{"formula": "In4Cu4Bi3Sb", "sg": "P-43m", "xc": "r2SCAN meta-GGA", "excess enthalpy over a mechanical mixture of F-43m InCuSb and F-43m InCuBi [meV per atom]": -0.100}
{"formula": "BiCu2In2Sb", "sg": "P-4m2", "xc": "GGA-PBEsol", "excess enthalpy over a mechanical mixture of F-43m InCuSb and F-43m InCuBi [meV per atom]": -0.684}